Calculated properties

| Compound | Space group | Case | Method | Remark | Result |
|---|---|---|---|---|---|
| Zr2TiTe6 | C2/m | 2D sheet, 2-layer | HSE06+D3(BJ) | - | calculated band gap 0.00 eV |
| PtTe | R-3m | P_{Te} defect, on 1 of 26 sublattice sites | HSE06+D3(BJ) | - | substitutional energy 0.58 eV |
| Y5InTe4 | - | (001) slab, slab thickness of about 9 Å, indexed in the ordered cell, In atoms nearest the surface replaced with Ga | BEEF-vdW | - | calculated band gap 0.00 eV |
| SnZrBr6 | C2/m | 2D sheet, 2-layer | HSE06+D3 | - | calculated band gap 2.69 eV |
| ZrTi2Pt3Si3 | P3m1 | - | PBEsol | - | calculated maximum bandgap in the neighbourhood of the Fermi energy 1.035 eV; calculated energy of the lowest unoccupied state relative to the highest occupied state 1.035 eV |
| CaRuRhC2 | I-4m2 | (100) surface plane, 7.4 Å thick film | SOGGA | - | WF 4.53 eV |
| famatinite Cu3SbS4 | I-42m | - | BEEF-vdW | - | electronic density of states near the Fermi level (within about 0.4 eV) 0.376 states/eV per atom |
| Rh3Co2Ru2Ti | Pmm2 | - | r2SCAN | doubtful: it includes the strain energy of another functional's geometry | formation energy referenced to the Pmm2 phases of Rh3Co4Ti and Rh3Ru4Ti 18.83 meV per atom |